Task: estimate the PBE result for As substituting for Si (site 1 of 5) in W3GeSi5 (space group Cm) (1 in 15) (remark: doubtful: it includes the strain energy of another functional's geometry).
Answer: energy of substitution 1.22 eV

Task: estimate the PBE result for In substituting for Ir (site 1 of 3) in Ir6Pt (space group R-3m) (4.17% In).
Answer: DOS near EF (about ±0.4 eV) 1.060 states/eV per atom

Task: estimate the PBEsol result for Zn_{Ti}^0 in TiZnGa2 (space group P4/mmm, No. 123) (periodic cell with 32 atoms).
Answer: DOS near EF (about ±0.4 eV) 0.396 states/eV per atom

Task: estimate the LDA result for a neutral Mg interstitial in orthorhombic MgSiN2 (space group Pna21) (32-atom cell, from the pure elements) (remark: doubtful: it includes the strain energy of another functional's geometry).
Answer: energy of formation 7.08 eV

Q: What does AM05 give for ordered Sn0.5Ge0.5Te (space group P4/mmm, No. 123) (remark: doubtful: it includes the strain energy of another functional's geometry)?
A: The ΔHf is -0.15 eV atom⁻¹.

Q: What does PBEsol give for a (110)-oriented surface of rocksalt CsF (space group Fm-3m, No. 225) (12.6-Å-thick slab)?
A: The average distance from each atom to its closest neighbor is 2.840 Å, the film thickness (nucleus to nucleus) is 10.46 Å and the min. internuclear distance is 2.805 Å.

Task: estimate the r²SCAN result for a neutral N vacancy in AlN (space group F-43m) (32-atom cell).
Answer: average outward displacement of the defect's nearest neighbors 0.006 Å and largest host-atom relaxation distance 0.011 Å

Q: What does PBEsol give for Zn_{In}^0 in Ag6ZnIn (space group P4/mmm, No. 123) (periodic cell with 32 atoms)?
A: The DOS near EF (about ±0.4 eV) is 0.296 states/eV per atom.

Q: What does r²SCAN give for a (010)-oriented surface of wolframite-type ScTaO4 (space group P2/c, No. 13) (11.3-Å-thick slab)?
A: The E_vac − E_VBM is 7.29 eV.

Q: What does PBE give for HfSTe (space group P63mc, No. 186) (remark: doubtful: it includes the strain energy of another functional's geometry)?
A: The ΔHf is -1.04 eV atom⁻¹.

Task: estimate the PBE result for Cl_{O} (site 3 of 6) in Zn3InAlO6 (space group R3m, No. 160) (dopant: Cl, 16.7%).
Answer: computed largest gap near EF 0.461 eV and computed occupied-unoccupied gap 0.000 eV

Q: What does r²SCAN+rVV10 give for C_{P} (next to 1 Al, 2 B and 1 P) in AlBP2 (space group C2/m, No. 12) (substituted fraction x = 1/24)?
A: The DOS near EF (about ±0.4 eV) is 0.067 states/eV per atom.